DFT results

| crystal | space group | system | functional | mean strain normal to the load axis [%] |
|---|---|---|---|---|
| Y2O2Se | P-3m1, no. 164 | uniaxially strained by -1% along [0001] | PBE | 0.272 |
| SnTiPbSrO6 | R3m, no. 160 | uniaxially strained by -1.5% along [0001] | PBE | 0.370 |
| 21R-SiC | - | uniaxially strained by +3% along [1-100] | PBEsol | -0.423 |
| FeSb2 | I4/mcm, no. 140 | uniaxially strained by -1% along [001] | PBEsol | 0.261 |